DFT results

Crystal; Symmetry; Case; Theory; Mean atomic volume [Å³/atom]
CeO; Fm-3m; -1% biaxial strain in the (111) plane; DFT (PBEsol); 15
In2Ga2N3As; P3m1, #156; external pressure of 2 GPa; r²SCAN+D3(BJ); 16
HgSnS2; R3m, #160; -; rev-vdW-DF2; 28
ScLuAl2O6; I-42m, #121; -; MACE-MPA-0 (machine-learned potential); 10